First-principles data

PET-MAD-S 1.6 (machine-learned potential) gives Y5Ti3N8 (R-3m) a wavenumber of the lowest-lying optical phonon at the Brillouin zone centre (negative if imaginary) of 85.65 cm^-1.
PET-OMAD-S (machine-learned potential) predicts that Pb₂Sn₂SSe₃ (P4mm) has a formation energy of -0.5 eV per atom.
HISS predicts that Sc₄Po₃Te (Pm-3m) has a calculated band gap Eg of 0.0 eV.
DFT (r2SCAN) predicts that PaRu2In (Fm-3m) has a volume of 18 Å3/atom.
N12 gives C₁₆H₈F₆O₆S₂ (P-1) (at 1 GPa) a calculated direct band gap of 1.921 eV.
DFT (r2SCAN) gives LiNi₅ (R32) a formation energy of 0.0 eV per atom.
DFT (LDA) predicts that C₄N₅S₃ (P-1) (at 3 GPa) has an electronic density of states near the Fermi level (within about 0.4 eV) of 0.136 states/eV per atom.
DFT (PBEsol) predicts that BeZnSn₂As₄ (I-4) has a calculated direct band gap of 0.372 eV.
DFT (PBEsol) predicts that AgTlO₂ (R-3m) has a volume of 16 Å3/atom.
DFT (r2SCAN) gives TaWMo₂C₄ (P3m1) (at 1.5 GPa) a lattice constant a of 2.940 Å, a lattice parameter c of 11.36 Å, a volumetric mass density of 11.81 g/cc, a mean nearest-neighbour distance of 2.196 Å, a minimum distance from W to its nearest neighbors of 2.180 Å and a longest W–X distance (X = first-shell neighbor) of 2.214 Å.
DFT (r2SCAN) gives NiAs-type AlAs (P63/mmc) (-2% uniaxial strain along [0001]) an electronic density of states near the Fermi level (within about 0.2 eV) of 0.115 states/eV per atom, an energy relative to the unstrained structure of 3.546 meV atom⁻¹ and a uniaxial normal stress (compression negative) of -3.420 GPa.
TASK gives Hf2SnS3Se3 (P3m1) an electron effective mass of 0.55 m_0.
BEEF-vdW gives BaMgAu₂Zn (F222) (F222 order) (remark: doubtful: it includes the strain energy of another functional's geometry) a formation energy of -0.6 eV per atom.
r2SCAN+rVV10 gives GeSn2Zn3O6 (P4mm) (at 2 GPa) a volume change of -5.115 %.
DFT (r2SCAN) gives Ta₅VCr₂ (I4/mmm) (+4.5% biaxial strain in the (110) plane) a lattice strain Δd/d0 of the (110) planes of -4.131 %.
GLLB-SC predicts that BaSrGe2Se4 (P2/m) (on the lattice of BaSrSn2Se4) (remark: doubtful) has a harmonic mean of the directional hole effective masses of 0.723 m_0.